Simulation summary

Task: estimate the GGA-PBE result for TaVSe5 (Pm).
Answer: calculated lowest direct bandgap 0.498 eV

Task: estimate the GGA-PBE result for Pb$_{2}$TlNbO$_{6}$ (lead thallium niobium oxide) (Amm2).
Answer: calculated lowest direct bandgap 1.720 eV